DFT results

## Si(111):H (one H per top Si atom) after exchange of 5.2 H per nm² for Cl, one impact of a neutral 50 eV Ar atom, impinging along the normal, aimed 0.1 Å from the highest Si, with the line 0.10 Å from an H atom 1.5 Å over the top and 0.10 Å from an Si atom in the top level, surface at 0 K
r²SCAN results
remark: not checked against measurements; one trajectory, not a mean
lasting energy change (of the relaxed slab and whatever left it, at rest, over the untouched slab and the free projectile): 10.04 eV

## hydroxylated monoclinic HfO2(-111), with 2.3 terminal OH and 2.3 bridging OH per nm², after adding 3.1 HF per nm², one impact of a neutral 25 eV Ar atom, incident along the surface normal, aim point 0.1 Å from the topmost Hf, trajectory 0.69 Å from F (0.3 Å above the top) and 0.10 Å from Hf (1.6 Å below the top), T = 0 K
r²SCAN results
remark: not checked against measurements; one trajectory, not a mean
lasting energy change (of the relaxed slab and whatever left it, at rest, over the untouched slab and the free projectile): 3.33 eV

## SiO2(101) (α-cristobalite), 4.9 nm⁻² single silanols + 4.9 nm⁻² added HCl, one impact of a neutral 25 eV Ar atom, straight down the normal, aimed 1.69 Å off the H atom sitting 0.7 Å above the top and 1.79 Å off the O atom at the top, slab at 0 K
r²SCAN results
remark: not checked against measurements; a longer run might end differently; one trajectory, not a mean; too near zero to tell its sign
lasting energy change (of the relaxed slab and whatever left it, at rest, over the untouched slab and the free projectile): 0.02 eV

## (0001) surface of β-Si3N4 bearing 6.0 NH2 and 6.0 NH per nm², with 6.0 NH2 per nm² replaced by Cl, one impact of a neutral 25 eV Ar atom, normal incidence, impact parameter 0.08 Å to H (0.7 Å above the top) and 0.49 Å to N (0.1 Å below the top), slab at 0 K
RPBE on r²SCAN geometries results
remark: not checked against measurements; one trajectory, not a mean
lasting energy change (of the relaxed slab and whatever left it, at rest, over the untouched slab and the free projectile): 1.88 eV